Calculated properties

monoclinic Na3In2Sb3 [P21/m], spin-unpolarized by r²SCAN+rVV10 → density 4.62 g cm⁻³, cohesive energy (E_coh) 2.52 eV/atom
In2SiI8 [C2/m] by r²SCAN+rVV10 → density 4.69 g cm⁻³, energy above the convex hull of competing phases 117 meV/atom, cohesive energy (E_coh) 2.40 eV/atom
tetragonal CuCdAlTe3 [I-42d] by r²SCAN+rVV10 → density 5.52 g cm⁻³, energy above the convex hull of competing phases 13 meV/atom, cohesive energy (E_coh) 3.21 eV/atom
orthorhombic Mg2AgAl [Cmcm] by r2SCAN → density 4.03 g cm⁻³, energy above the convex hull of competing phases 16 meV/atom, cohesive energy (E_coh) 2.59 eV/atom, density of states at the Fermi energy 0.27 per eV per atom
PrCuSb2 [P4/nmm] by r²SCAN+rVV10 → density 7.71 g cm⁻³, energy above the convex hull of competing phases -11 meV/atom, density of states at the Fermi energy 0.30 per eV per atom
tetragonal TiSb2 [I4/mcm] by r²SCAN+rVV10 → density 7.53 g cm⁻³, energy above the convex hull of competing phases -50 meV/atom, cohesive energy (E_coh) 3.95 eV/atom, density of states at the Fermi energy 0.18 per eV per atom
orthorhombic Cu2GeTe2S [Imm2] by r²SCAN+rVV10 → density 5.76 g cm⁻³, energy above the convex hull of competing phases 57 meV/atom, cohesive energy (E_coh) 3.56 eV/atom, density of states at the Fermi energy 0.21 per eV per atom
triclinic IrWSb4C6O6F26 [P1] by r²SCAN+rVV10 → density 3.95 g cm⁻³, energy above the convex hull of competing phases 200 meV/atom, cohesive energy (E_coh) 4.50 eV/atom